Calculated properties

According to DFT-PBE, TiCo6Pb3Si3 in P3m1, trigonal has an electronic density of states near the Fermi level (within about 0.4 eV) of 0.985 states/eV per atom.
At the DFT-PBE level, HfV3Si8 in Amm2 shows an electronic density of states near the Fermi level (within about 0.4 eV) of 0.539 states/eV per atom.